DFT results

We ran r2SCAN meta-GGA on iron dinitride (FeN₂) in No. 58 and found that its stabilization energy of the lowest collinear or noncollinear state relative to the ferromagnet is 0.0 meV per magnetic atom.